Calculated properties

Formula & Space group & Method & Result \\
\hline
Os2FeSn & Fm-3m & DFT-r2SCAN & average DOS within approximately ±0.2 eV of the Fermi level 0.538 states/eV per atom; mean Fermi velocity ⟨v$_{F}$⟩ 4.401 10⁵ m/s; spin polarization near E$_{F}$ 42.56 %; largest local magnetic moment (spin contribution) 3.269 Bohr magnetons \\
Ag$_{2}$AuCl$_{6}$Y & Fm$\bar{3}$m & MS2 & calculated electronic band gap 0.00 eV \\